crystal & case & method & remark & result \\
\hline
*CCHCH(O)CHC → *CCHCHCHC + *O over Ir(111) & - & RPBE//rev-vdW-DF2 & not checked against measurements & reaction energy with each species adsorbed separately -0.76 eV \\
H transfer from adsorbed HCOOH to adsorbed acac, giving Hacac* + HCOO*, on Mo(111) & Hacac: acetylacetone (enol), acac: acetylacetonate & r2SCAN+rVV10//rev-vdW-DF2 & not checked against measurements & reaction energy with each species adsorbed separately -0.01 eV \\
surface decomposition of CH3CH2CH2* to CH3CHCH2* + H* on the Si termination of tetragonal-phase MoSi2(112) & - & RPBE//rev-vdW-DF2 & not checked against measurements & reaction energy with each species adsorbed separately 0.40 eV \\
the reaction CHCHCHCHCH* → CHCHCH* + C2H2* on Cu(111) & - & optB88-vdW//rev-vdW-DF2 & not checked against measurements & reaction energy with each species adsorbed separately 0.86 eV \\
splitting of Si(CH3)2* into co-products SiCH3* and CH3* on the (0001) face of ruthenium & - & optB88-vdW//rev-vdW-DF2 & not checked against measurements & reaction energy with each species adsorbed separately -0.45 eV \\
decomposition of adsorbed SiHOCH(CH2N(CH3)2)(CH3) to adsorbed dmap and adsorbed SiH on the Ni/Si-terminated (111) surface of NiSi & dmap: 1-dimethylamino-2-propoxide & rev-vdW-DF2 & not checked against measurements; the surface itself rearranges & reaction energy with each species adsorbed separately -0.98 eV \\
reaction Ta(NH2)Cp(CO)* → TaCp(CO)* + NH2* on N-terminated ε-TaN(10-11) & - & r2SCAN+rVV10//rev-vdW-DF2 & this method puts whole depositions too far uphill & reaction energy with each species adsorbed separately -0.68 eV \\
amorphous SiBCN (hydrogen content 8 at.%, cell composition Si28B24N54C8H10) & reaction B-C + H2 → B-H + H-C of one molecule with one B-C bond, one representative bond, d(B–C) = 1.61 Å, attacked B bound to 2 N + 1 C, leaving C to 1 B + 3 Si, angles to the bond at C = 102°, 110°, 132° & r2SCAN+rVV10 & this method missed its lab check on reaction energies; the glass is a bond-switching model; this glass's gap and easiest reactions may be those of defects & energy of the product minus that of the free molecule plus the empty glass 0.22 eV \\